First-principles data

LaYAl2O6 (I-42m, tetragonal)
functional: DFT (LDA)
calculated smallest direct gap: 3.592 eV

YSc2InN4 (Pmm2), +0.8% biaxial strain in the (001) plane
functional: DFT-PBE
volume: 13 Å³/atom

MgCuO2 (P4mm, tetragonal)
functional: rev-vdW-DF2
remark: doubtful
density of states within about 0.4 eV of the Fermi level: 0.297 states/eV per atom

TaAlCo6 (P-6m2)
functional: WC
density of states within about 0.2 eV of the Fermi level: 1.325 states/eV per atom
spin polarisation near the Fermi level: -54.00 %
largest spin moment on one atom: 1.047 μB